Calculated properties

formula & space group & functional & result \\
\hline
platinum bismuth telluride (Pt3Bi4Te2) & P31m, trigonal & r2SCAN+rVV10 & real part of the dielectric constant at a wavelength of 633 nm -3.6; optical dielectric constant (imaginary part, 633 nm) 18 \\
intermetallic MnNiRh4Ga2 & P4/mmm, tetragonal & DFT-r2SCAN & μ_0M_s 0.76 T; spin polarization at E_F -33 % \\
Sc4MgZn3 & P4/mmm & DFT-r2SCAN & volume-normalised absorption cross-section of a small spherical particle in water over 400–700 nm 22 μm²/μm³; volume-normalised absorption cross-section of a small spherical particle in water over 700–1350 nm 5.9 μm²/μm³ \\
barium manganese scandium oxide (Ba3Mn2ScO9) & P-3m1, trigonal & r2SCAN+U & atomic volume 12.8 Å^3/atom \\